Computed values

- InGaZnO4 (amorphous, low density, 4.75 g/cm³), 11 O atoms (those within 4 Å of the defect) at an O vacancy (charge 0; the missing O was bonded to 1 In and 2 Ga; nearest metals Ga at 1.5 Å, In at 1.9 Å, Ga at 2.7 Å, Zn at 3.2 Å and Zn at 3.3 Å): r²SCAN (remark: not checked against measurements; a learned potential made the glass) mean initial-state chemical shift in O 1s binding energy with respect to the same sites in the defect-free host -0.10 eV